Rb2PtS2 (space group Immm, no. 71) (-3.6% uniaxial strain along [100]) was studied in HSE06@PBE, where its calculated Eg^dir equals 3.035 eV.

Cr2GaAs (space group P21) (+6.75% shear strain between [100] and [010]) was studied in GGA-PBEsol, where its ⟨dNN⟩ equals 2.386 Å, its shortest bond length from Ga to its first coordination sphere equals 2.412 Å and its first-shell Ga bond distance (max.) equals 3.041 Å.